DFT results

formula; system; functional; remark; result
S at the Ir(111)/α-Al2O3(0001) coincidence interface with Al-terminated α-Al2O3; 1 solute per 0.77 nm², 3:1 surface unit cell match, twist angle 30°, Al2O3 strain -1.1% and -1.1%; DFT (PBEsol); "the same calculation in r2SCAN missed its lab check; an idealized interface, with no sites tried inside the Al2O3; the cell's two interfaces act on each other across the thin layer"; free-surface minus interface segregation energy per solute atom (Rice-Wang, negative = embrittling), with the solute on the Ir fracture surface -3.28 eV
dissociation of gaseous IrO2⁺ into IrO and O⁺; -; ωB97M-V//ωB97X-D3(BJ); "not checked against measurements; includes a large, rough spin-orbit shift; a ground state's spin is unsure"; D(0 K) 8.38 eV